Simulation summary

crystal & symmetry & theory & remark & magnetic moment [μB per atom] \\
\hline
monoclinic ordered PdBr$_{0.4}$Cl$_{1.6}$ & C2/m, No. 12 & r²SCAN+rVV10 & - & 0.0 \\
rhombohedral Co$_{3}$Li$_{2}$SbO$_{8}$ & R$\bar{3}$m, No. 166 & r²SCAN+U & - & 0.0 \\
Na2NiIO6 & C2/c & r²SCAN+U & the magnetic order is undecided & 0.1 \\
AgMgGaF6 & Imma & DFT-r2SCAN & - & 0.0 \\
Ca2YInS4 & C2/m & HSEsol & - & 0.0 \\
Li3Co2(PO4)(P2O7) & P1 & DFT-r2SCAN & - & 0.0 \\
trigonal ThCoI$_{6}$ & P$\bar{3}$1c, No. 163 & r²SCAN+U+rVV10 & - & 0.0 \\
triclinic Nb$_{2}$Fe$_{5}$O$_{12}$ & P1, No. 1 & r²SCAN+U & the magnetic order is undecided & 0.7 \\